Simulation summary

Pb₃S₂Se (space group Cmcm, #63)
functional: OFR2
remark: doubtful: it includes the strain energy of another functional's geometry
formation energy: -0.5 eV atom⁻¹